crystal & case & theory & relaxation volume in charge state +2 with the Fermi level at the valence band maximum [Å3] & relaxation volume at charge +2, Fermi level at the bottom of the conduction band [Å3] & formation energy shift per percent of tensile biaxial (001) strain, q = +2, at E$_F$ = E$_V$ [meV/%] & ∂E$_{form}$/∂ε for [110] uniaxial loading with free lateral relaxation, tensile strain positive, charge +2, Fermi energy at the VBM [meV/%] \\
\hline
InP & Re dopant on an In site, ground-state configuration in each charge state & HSE06 & -6.6 & 21.8 & 27 & 13 \\